Compound, Symmetry, Functional, Result, experimental value
TaZn2Al, P4/mmm, r²SCAN, calculated density 9.43 g cm⁻³; ΔE vs. competing phases 43 meV per atom; cohesive energy 3.83 eV/atom; density of states at the Fermi level 0.20 per eV per atom, -
α-PbO2-type SnO2, Pbcn, r²SCAN, calculated density 7.03 g cm⁻³; cohesive energy 4.83 eV/atom, "SnO2 (rutile, P42/mnm): cohesive energy = 330 kcal/mol; SnO2 (tetragonal, hexagonal or orthorhombic): density = 6.95 g/cm³"
LiLuTeS, P3m1, r2SCAN+rVV10, calculated density 5.63 g cm⁻³; ΔE vs. competing phases 54 meV per atom; cohesive energy 4.68 eV/atom, -
TaCuGe, Pnma, r²SCAN, calculated density 12.05 g cm⁻³; ΔE vs. competing phases 35 meV per atom; cohesive energy 5.45 eV/atom; density of states at the Fermi level 0.07 per eV per atom, -
LiTi3O6, C2/c, r²SCAN, calculated density 3.87 g cm⁻³; ΔE vs. competing phases 25 meV per atom; cohesive energy 6.41 eV/atom; density of states at the Fermi level 0.30 per eV per atom, -
BeB2C2, Pmmn, r2SCAN+rVV10, calculated density 2.34 g cm⁻³; ΔE vs. competing phases 12 meV per atom; cohesive energy 6.53 eV/atom, -
BaMn2O4, Pbcn, r2SCAN+U, calculated density 5.18 g cm⁻³; ΔE vs. competing phases 4 meV per atom, -
B2 NiGa, Pm-3m, r²SCAN, calculated density 8.95 g cm⁻³; ΔE vs. competing phases 41 meV per atom; cohesive energy 4.11 eV/atom; density of states at the Fermi level 0.40 per eV per atom, -
MgCdSe2, P-4m2, r2SCAN+rVV10, calculated density 4.51 g cm⁻³; ΔE vs. competing phases 12 meV per atom; cohesive energy 3.22 eV/atom, -
Sr2PdPt2, Immm, r²SCAN, calculated density 9.63 g cm⁻³; ΔE vs. competing phases 12 meV per atom; density of states at the Fermi level 0.39 per eV per atom, -
orthorhombic Sr2Ge, -, r²SCAN, calculated density 4.07 g cm⁻³; ΔE vs. competing phases -59 meV per atom; cohesive energy 3.14 eV/atom, -
Ca2ZrO4, C2/m, r²SCAN, calculated density 3.54 g cm⁻³; ΔE vs. competing phases 156 meV per atom; cohesive energy 6.37 eV/atom, -
La2MgMnO6, R-3, r2SCAN+U, calculated density 6.45 g cm⁻³; ΔE vs. competing phases -76 meV per atom, -
Ca4Ir2O9, C2/m, r²SCAN, calculated density 5.80 g cm⁻³; ΔE vs. competing phases 175 meV per atom; cohesive energy 5.26 eV/atom; density of states at the Fermi level 0.19 per eV per atom, -
HfTi3N4, Pm-3m, r²SCAN, calculated density 7.76 g cm⁻³; ΔE vs. competing phases 38 meV per atom; cohesive energy 6.86 eV/atom; density of states at the Fermi level 0.41 per eV per atom, -
β-K2SO4-type Ba2SiO4, -, r²SCAN, calculated density 5.44 g cm⁻³; ΔE vs. competing phases -76 meV per atom; cohesive energy 6.12 eV/atom, density = 5.4 g/cm³
cubic AgIn5S8, -, r2SCAN+rVV10, calculated density 4.90 g cm⁻³; ΔE vs. competing phases -21 meV per atom; cohesive energy 3.66 eV/atom, "Ag0.5In2.5S4 (alloy, spinel, Fd-3m): density = 4.92 g/cm³ (X-ray density)"
Ti4Ga5, I4/mmm, r²SCAN, calculated density 6.33 g cm⁻³; ΔE vs. competing phases 85 meV per atom; cohesive energy 4.08 eV/atom; density of states at the Fermi level 0.71 per eV per atom, -
SrGe2, Pnma, r²SCAN, calculated density 4.77 g cm⁻³; ΔE vs. competing phases 17 meV per atom; cohesive energy 3.74 eV/atom, -
Cd2ZnSe2S, Imm2, r²SCAN, calculated density 5.23 g cm⁻³; ΔE vs. competing phases 38 meV per atom; cohesive energy 2.73 eV/atom, -
Sc2OSe2, Pnma, r²SCAN, calculated density 4.69 g cm⁻³; ΔE vs. competing phases 60 meV per atom; cohesive energy 5.72 eV/atom, -
Ba4Sr8Ca, R-3m, LDA, calculated density 3.37 g cm⁻³; ΔE vs. competing phases 11 meV per atom; density of states at the Fermi level 1.36 per eV per atom, -
CuAl5S8, P-42m, r²SCAN, calculated density 2.64 g cm⁻³; ΔE vs. competing phases 23 meV per atom; cohesive energy 4.40 eV/atom, "Cu0.5Al2.5S4 (alloy, spinel, Fd-3m): density = 3.06 g/cm³ (X-ray density)"
LiTaO2, P6_3/mmc, r²SCAN, calculated density 9.63 g cm⁻³; ΔE vs. competing phases -28 meV per atom; cohesive energy 6.39 eV/atom, -